DFT results

formula & space group & system & functional & remark & result \\
\hline
gas-phase reaction Cd(OiPr)2 → Cd(OiPr) + OiPr & - & - & a collision-limit estimate on CCSD(T)//PBE0-D3(BJ) & not checked against measurements & log10 of an upper bound on the high-pressure rate constant in s⁻¹ at 200 °C -13.4; log10 of an upper bound on the high-pressure rate constant in s⁻¹ at 300 °C -7.6; log10 of an upper bound on the high-pressure rate constant in s⁻¹ at 400 °C -3.5 \\
substitutional C on the N site at the 180° domain wall lying in the (10-10) plane of wurtzite AlN & - & the zigzag inversion boundary IDB*, charge -1, one defect per 93 Å² of wall, wall moving held flat & r²SCAN on r²SCAN+rVV10 geometries & not checked against measurements & clean-wall barrier for an equal wall area 3.110 eV \\
Ru_6 cluster on the clean Ti-terminated TiN(111) surface & - & lowest form found, unreacted with the surface & r²SCAN+rVV10 & this method missed its lab check; a much lower form may have been missed; a larger cell may hold a lower, longer shape; the program warned about an electronic state; the slab's magnetism may be an artefact & energy released per atom when isolated adatoms aggregate into the cluster (positive if exothermic) 0.08 eV; adatom detachment energy (one atom, final state an isolated adatom) 0.36 eV \\
product complex of the gas-phase ligand exchange Ir(acac)(CO)2 + AlH3 → IrH(CO)2 + AlH2(acac) & - & singlet; acac: acetylacetonate & PBE0-D3(BJ)//ωB97X-D3(BJ) & not checked against measurements & H_rel (298 K, separated reactants as zero) -143.8 kJ/mol \\
the gas-phase dissociative ionization e⁻ + GeH(vinyl) → Ge(vinyl) + H⁺ + 2 e⁻ & - & - & CCSD(T)//ωB97X-D3(BJ) & not checked against measurements & thermochemical reaction threshold ΔE(0 K) 16.56 eV \\
hexagonal La2O3 & - & oxygen divacancy (VO–VO), charge -3, spin 3/2, on the O site with 4 La at a mean 2.39 Å and the O site with 4 La at a mean 2.39 Å, about C2h symmetry, nucleus: La with 7 O at 2.37 to 2.78 Å, 3.8 Å from the atom with the most spin, mean of 2 alike & HSE & hardly checked against measurements for such a metal; the ground state is unsure; the orbital term is left out, and may be large; the isotropic part lacks core polarization & ¹³⁹La Fermi contact hyperfine coupling -30.7 MHz; b(¹³⁹La) (A∥ = a_iso + 2b) -2.72 MHz \\
amorphous HfO2 with 6.7 OH per nm² & - & reaction O-H* + Hf(NMe2)4 → O-Hf(NMe2)3* + HNMe2 (Hf(NMe2)4 = tetrakis(dimethylamido)hafnium) at a full inhibitor layer of methanesulfonic acid (bound by MeSO3H + OH* → CH3SO3* + H2O; 4.2 per nm²), less one molecule per cell,, 1.19 nm² cell, gas at 10 Pa & transition-state theory on HSE06-D3(BJ)//r²SCAN+rVV10 & not checked against measurements; an unconfirmed saddle; one patch of a glass that a learned potential made; the reference layer relaxed to a lower form; with estimated vibrations & Arrhenius activation energy at 250 °C, relative to the adsorbed state 0.57 eV; log10 of the forward rate constant from the adsorbed state (s⁻¹) at 250 °C 2.4; log10 kr (reverse reaction, kr in s⁻¹) at 250 °C 12.9; log10 of the reactive sticking probability at 250 °C -7.9 \\
H monomer on bare AlN(10-10) & - & - & r²SCAN+rVV10 & - & minimum adatom–Al distance at the TS of the lowest-barrier hop 1.84 Å; adatom z coordinate at the saddle point of the easiest hop, with the clean surface's topmost atom at z = 0 1.08 Å; net Bader charge at the saddle point of the lowest-energy hopping path -0.38 e; absolute Hirshfeld spin moment of the adatom at the saddle point of the easiest hop 0.27 μB \\
B2 Ti1 & P6/mmm & nickel diffusing by the vacancy mechanism, on Ti's site, paired with a vacancy of Ti & r²SCAN & - & Bader atomic charge of nickel in the transition-state configuration 0.15 e; magnetic moment of Ni at the transition state 0.0 μB; relaxation volume at the saddle point 3.5 Å^3; minimum Ni-B distance at the transition state 2.10 Å; minimum Ni-Ti distance at the transition state 2.55 Å \\
Si0.5Ge0.5(100)-(2×1) with the dangling bond of every dimer atom saturated by one H & - & F atom (in F4S, which has no bond to the surface; bonded to S; F-S 1.56 Å; one of 2 alike) of reacted SF6 (split into F4S (with no bond to the surface) and 2 × F (on Si)), coverage 0.82 per nm² & r²SCAN ΔSCF on r²SCAN+rVV10 geometries & its lab check passed, but had no case like this; one random arrangement of the alloy; other products may be lower; less sure, as electrons probably drifted into a level that the hole pulls down; a charge-transfer final state, so the main line may lie higher & F 1s core-electron binding energy (CEBE) from the adsorbate-free substrate's vacuum level on a scale anchored to one measured line 692.70 eV \\
Ga1 In1 O4 Zn1 & P2/m & phosphorus substituting for oxygen (PO), Ga and Zn ordered in rows, charge +2, spin 1/2, on the O site with 2 Ga and 2 Zn at a mean 2.03 Å, about C1 symmetry, nucleus: In with 6 O at 2.06 to 2.38 Å, 3.06 Å from the atom with the most spin & HSE & this charge is never the stable one; the isotropic part lacks core polarization & A_iso(¹¹⁵In) 78.4 MHz; b(¹¹⁵In) (A∥ = a + 2b) 5.68 MHz \\
gaseous Ag(N2)⁻ & - & singlet, anion of: (dinitrogen)silver & ωB97X-D3(BJ) & - & center–ligand internuclear distance R(Ag–N) 4.544 Å \\
freestanding Hf0.5Zr0.5O2 membrane with (101) faces and 5 cation layers, derived from the monoclinic P21/c polymorph & - & Hf and Zr in alternate planes, bare & r²SCAN on r²SCAN+rVV10 geometries & not checked against measurements & surface energy γ (mean of both faces) 1.75 J/m2; energy above the bulk monoclinic (P21/c) polymorph 897.1 meV per cation; absolute value of the vacuum-level discontinuity across the film 0.70 eV \\
(111)-oriented CoSi2 with a bare surface ending in the atomic planes Si, Co, Si & - & O atom (bonded to C and Si, and to Si of the surface; one of 3 alike) of intact adsorbed Si(OEt)4, coverage 0.91 per nm² & PBEsol ΔSCF on r²SCAN+rVV10 geometries & not checked against measurements & core-level O 1s binding-energy shift (relative to O bonded to C and Si in gaseous Si(OEt)4, after adding the adsorbate-free surface's work function) 0.29 eV \\
F atom loss from gaseous CoF(CO)3 to form Co(CO)3 & - & - & B2GP-PLYP-D3(BJ)//ωB97X-D3(BJ) & not checked against measurements; a ground state's spin is unsure; spin-contaminated & ΔE_diss(0 K) 4.22 eV \\
Ag on W's site in free-standing monolayer 2H-WS2 & - & - & rev-vdW-DF2 & a lower bound, as the guest's own compounds aren't counted; not checked against measurements & formation energy in charge state 0, W-rich conditions, with Ag in equilibrium with fcc Ag 6.39 eV; formation energy in charge state 0, S-rich conditions, with Ag in equilibrium with fcc Ag 3.90 eV \\
dried amorphous SiO2, with strained, exposed Si and 1.4 free OH per nm² & - & C atom (bonded to 2 O and C) of intact adsorbed acetic acid, coverage 0.69 per nm² & r²SCAN ΔSCF on r²SCAN+rVV10 geometries & not checked against measurements; one small patch, and a learned potential made the glass; the surface is metastable, as it has a lower form; at best metastable, as a reacted form is lower; less sure, as electrons probably drifted into a level that the hole pulls down & C 1s binding energy minus that of C bonded to 2 O and C in gaseous AcOH 0.98 eV; final-state contribution to the C 1s core-level shift relative to C bonded to 2 O and C in gas-phase AcOH -1.50 eV \\
Si(100)-2×1:H, with a single H on every dimer atom & - & reaction Ru(tmm)(CO)3 → Ru(tmm)(CO)2* + CO (Ru(tmm)(CO)3 = tricarbonyl(trimethylenemethane)ruthenium), 1.18 nm² cell, gas at 10 Pa & transition-state theory on r²SCAN+rVV10 & this method missed its lab check on sticking probabilities; with estimated vibrations & log10 of the net rate per site in s⁻¹ at 150 °C, ignoring competing reactions -16.0; log10 of the net rate per site in s⁻¹ at 250 °C, ignoring competing reactions -12.8; log10 of the net rate per site in s⁻¹ at 350 °C, ignoring competing reactions -10.6; log10 of the net rate per site in s⁻¹ at 450 °C, ignoring competing reactions -9.0 \\
In1 P1 & - & beryllium substituting for indium (BeIn), charge -1 & r²SCAN & - & Be-P bond length (4 nearest P atoms) 2.26 Å; force constant k of the Be–P stretch (4 nearest P atoms) 2.8 eV/Å² \\
amorphous In-Zn oxide (In:Zn = 1:3) & - & O atom (neighbours Zn at 1.92 Å (which has 4 O), In at 2.23 Å (6 O), In at 2.24 Å (5 O), In at 2.38 Å (6 O)), defect-free, quenched sample 2, 1 eV broadening, energy scale calibrated to ZnO's measured peak & LAK with a full core hole on r²SCAN geometries & not checked against measurements; a learned potential made the glass & peak absorption cross section at the oxygen K edge (1st peak out of 2) 1.08 Mb; maximum cross-section σ_max of O K-edge absorption peak 2 of 2 0.78 Mb \\
TaN(001)/a-HfO2/TaN(001) (+4.8 O/nm²) & - & model's 2 Ta atoms bonded to five N and three O in the electrode in a stack & PBEsol on r²SCAN geometries & atoms' shifts narrowly missed their lab check; one small model of the interface; the stack has a lower, rebuilt form & mean Ta 4f binding energy minus its electrode-interior mean in the initial-state picture 0.93 eV; lowest initial-state Ta 4f chemical shift referenced to the mean peak position inside the electrode 0.81 eV; highest initial-state Ta 4f chemical shift referenced to the mean peak position inside the electrode 1.04 eV \\
Cl-exchanged β-Si3N4(0001) (initially 6.0 OH and 6.0 NH per nm², 4.0 OH per nm² replaced by Cl) & - & reaction OH(surface) + 1/2 Cl2(g) → Cl(surface) + 1/2 O2(g) + 1/2 H2(g), 1.50 nm² cell & RPBE//r²SCAN+rVV10 & not checked against measurements; the starting surface has a lower form & mean ΔE_rxn from zero up to this coverage 1.70 eV \\
cleavage of the Ge–O bond by H3PO4 in water for the GeCl3-OGeH3 cluster model of GeO2 & - & 3 further explicit waters, etchant at 1 mol/L, associative path & ωB97M-V/SMD//B3LYP-D4 & this method missed its lab check & gas-phase electronic component of the free-energy barrier at 25 °C -44.0 kJ/mol; continuum solvation contribution to the Gibbs energy of activation at 25 °C 27.8 kJ/mol; ZPE correction to the activation free energy at 25 °C 9.3 kJ/mol; ΔH‡_thermal (25 °C, excl. ZPE) -3.1 kJ/mol; entropy term (-TΔS) of the free energy barrier at 25 °C 67.8 kJ/mol \\
decomposition AlH3Cl* → AlH3* + Cl* over Al-terminated γ-TiAl(110) & - & - & harmonic transition-state theory on optB88-vdW//rev-vdW-DF2 & the same calculation in rev-vdW-DF2 missed its lab check on barriers; a bond is so stretched that an adsorbate may be little more than its pieces; the saddle has no imaginary mode on a rigid slab & base-10 logarithm of the forward reaction rate constant in s⁻¹ at 200 °C 4.2; base-10 logarithm of the forward reaction rate constant in s⁻¹ at 300 °C 5.7; base-10 logarithm of the forward reaction rate constant in s⁻¹ at 400 °C 6.7 \\
silicon-rich hydrogenated amorphous silicon nitride (SiN:H) with 13% H (modelled as Si52N56H16) & - & reaction Si-N + H2 → Si-H + H-N of one molecule with one Si-N bond, at one 1.79 Å bond picked for a low transition state, with the attacked Si bonded to 2 N and 2 Si, and the leaving N to 3 Si at angles of 112° and 115° to the bond & r²SCAN on r²SCAN+rVV10 geometries & not checked against measurements; the glass is a bond-switching model & E(pre-reaction complex) − E(empty glass) − E(free molecule) 0.33 eV \\
the gas-phase reaction BH2N(CH3)2 → BN(CH3)2 + H2 & - & - & transition-state theory on CCSD(T)//PBE0-D3(BJ) with Lindemann falloff & the same calculation in ωB97M-V missed its lab check on main-group rates & base-10 logarithm of the reaction rate constant in s⁻¹ at 300 °C in N2 at 100 Pa -20.8 \\
gaseous SiCl(OSiH3) & - & name: chloro(siloxo)silicon & CCSD(T)//ωB97X-D3(BJ) & not checked against measurements & first vertical ionization energy 9.91 eV; adiabatic ionisation energy 9.11 eV; EA (vertical) 0.33 eV; EA_adiab 0.66 eV; anion vertical detachment energy 0.99 eV \\
polar dissociation of an isolated RuOBr2 molecule to RuOBr⁺ and Br⁻ by electron impact & - & - & r²SCAN-D4//ωB97X-D3(BJ) & not checked against measurements; a ground state's spin is unsure & thermochemical reaction threshold ΔE(0 K) 9.04 eV \\
Ca/Si co-substituted wurtzite AlN with cation-site fractions of 25% Ca and 25% Si & - & stress-free, one quasi-random Al24Ca12Si12N48 cell & GGA-PBEsol & the same calculation in r2SCAN+rVV10 missed its lab check & electronic dielectric constant in the basal plane 5.03; high-frequency dielectric constant parallel to the c axis 5.11 \\
otherwise H-saturated 4H-SiC(0001) & - & reaction SiH2(g) + CH3* → CH2(SiH3)* (insertion in a surface bond) at a surface Si atom, a neighbouring Si bears H, 0.98 nm² cell & ωB97M-V//r²SCAN+rVV10 & not checked against measurements; a structure isn't fully relaxed & ETS − E(separated reactants) 0.80 eV \\
single Ir atom on unsupported graphene with one V_C point defect & - & - & rev-vdW-DF2 on r²SCAN+rVV10 geometries & the same calculation in r2SCAN+rVV10 missed its lab check & binding energy at the most stable site, relative to the free atom (positive = bound) 9.47 eV; ΔETS for atom permeation, referenced to the gas-phase atom -6.03 eV; energy of the most strongly bound site measured from the adatom state on the pristine sheet -7.96 eV; energy change from an adatom on the pristine sheet to the transition state for crossing the sheet -4.52 eV \\
Cu1 Ni2 Sb1 & Fm-3m & r2SCAN structure & LAK & the lattice has imaginary phonons at 295 K in one or more functionals & specific Sharvin conductance, (001) plane 1.01 ×10¹⁵ S/m²; specific Sharvin conductance, (110) plane 0.976 ×10¹⁵ S/m²; specific Sharvin conductance, (111) plane 0.991 ×10¹⁵ S/m² \\